DFT results

According to GGA-PBEsol, the band of the rock of CH3 bonded to Si (mixed with the motion of the slab's own bonds; the 3rd highest in wavenumber of 3 such; one mode per cell) at the reacting site before the step O-SiMe3* + AlCl3 → O-AlCl2* + SiMe3Cl (earlier: SiMe3(NMe2) binds at O-H and loses NMe2 as HNMe2) on SiO₂(101) (α-cristobalite, 4.9 single silanols/nm²) (1.6 nm² surface cell) (remark: not checked against measurements; less sure, as it couples to atoms that were held) has an infrared intensity (per cell, field normal to the surface) of 0.6 km/mol.
At the r2SCAN on HSE06 geometries level, a Pd substitutional on Ga (Pd_{Ga}) in GaP (gallium phosphide) (charge 0, spin 3/2, about Td symmetry, nucleus: Ga with 4 P at 2.36 Å, 7.7 Å from the atom with the most spin, mean of 12 alike) (remark: the ground state is unsure) shows a net spin on the atom (in its Voronoi cell) of 0.005 electrons.
According to r²SCAN, Y,Ge-codoped polar orthorhombic (Pca2_1) HfO₂ with Y on 12.5% and Ge on 6.25% of the cation sites and compensating vacancies on 3.12% of the O sites (no applied stress, random alloy modelled by one Hf₂₆Y₄Ge₂O₆₂ SQS, single-domain, axis convention: 1 the longest axis, 3 parallel to P on the fluorite-referenced branch) (remark: not checked against measurements; functionals disagree widely) has a piezoelectric constant d33 of -1.5 pm/V and a piezoelectric constant d33,f of a clamped film (along c) of -2.60 pm/V.
According to HSE06 ΔSCF on r2SCAN geometries, an O atom (neighbours Zn at 1.95 Å (which has 4 O), Zn at 1.99 Å (4 O), In at 2.14 Å (5 O), In at 2.52 Å (6 O); 3.9 Å from the defect) at an O vacancy (charge +2; the missing O was bonded to 4 In; nearest metals In at 2.3 Å, In at 2.4 Å, In at 2.5 Å, In at 2.8 Å and Zn at 3.4 Å) in a-InZnO (In:Zn = 2:1) (remark: not checked against measurements; a learned potential made the glass; without the cell's charged background, about 0.2 eV higher per unit of positive charge) has a core-level O 1s binding-energy shift (relative to its element's mean in the defect-free film) of 0.14 eV.